Simulation summary

C–O bond cleavage in chemisorbed CO, leaving C and O adatoms on Ir(111) | optB88-vdW//rev-vdW-DF2 (remark: not checked against measurements) | reaction energy with each species adsorbed separately: 1.36 eV
CHCC* → CH* + C2* on O-precovered, Si-terminated CoSi$_2$(111) (8.1 O/nm²), 1.12 nm² cell | optB88-vdW//rev-vdW-DF2 (remark: not checked against measurements; the surface itself rearranges; the layer rearranges into a lower form than its reference; an adsorbed state may be short-lived; the layer has a lower arrangement that the search missed; the search may have missed a lower arrangement of the layer; may include a further rebuilding of the surface) | reaction energy with each species adsorbed separately: 1.12 eV
dissociation of adsorbed CCHCHCHC(C)CHC into adsorbed CCHC(C)CHCCHC and H on Ru(10$\bar{1}$1) | optB88-vdW//rev-vdW-DF2 (remark: not checked against measurements) | reaction energy with each species adsorbed separately: -0.35 eV
reaction Ti(N(CH3)2)4* → Ti(N(CH3)2)3* + N(CH3)2* on Al-terminated γ-TiAl(110) | r2SCAN+rVV10//rev-vdW-DF2 (remark: this method puts whole depositions too far uphill; the slab's lower magnetic state isn't used) | reaction energy with each species adsorbed separately: -1.34 eV
a-Al$_2$O$_3$ with a surface OH coverage of 7.2 per nm², reaction OH* + Hthd → thd* + H2O (Hthd = 2,2,6,6-tetramethyl-3,5-heptanedione (enol)), 2.22 nm² cell | ωB97M-V//r2SCAN+rVV10 (remark: not checked against measurements; one patch of a glass that a learned potential made; the slab has a lower form) | reaction energy to the adsorbed products, relative to the separated reactants: -1.40 eV | net reaction energy with reactants and products at infinite separation: -0.60 eV | desorption energy of the gaseous by-product: 0.80 eV
decomposition of adsorbed Ti(NH$_3$)I to adsorbed TiI and adsorbed NH$_3$ on N/Ti-terminated TiN(100) | r2SCAN+rVV10//rev-vdW-DF2 (remark: this method puts whole depositions too far uphill) | reaction energy with each species adsorbed separately: 0.33 eV
the reaction Al(N(CH3)2)(iPr-amd)* → Al(N(CH3)2)* + iPr-amd* on Al-terminated θ-CuAl2(001), iPr-amd: N,N'-diisopropylacetamidinate | RPBE//rev-vdW-DF2 (remark: this method puts whole depositions too far uphill) | reaction energy with each species adsorbed separately: 0.24 eV
reaction CH$_2$* + O* → CH* + OH* on the Rh(111) surface | rev-vdW-DF2 (remark: not checked against measurements) | reaction energy with each species adsorbed separately: -0.30 eV